| formula | symmetry | method | min. optical phonon freq. at Γ (imag. as negative) [cm-1] |
|---|---|---|---|
| RbCdSbBr3Cl3 | P1 | r²SCAN | 25.30 |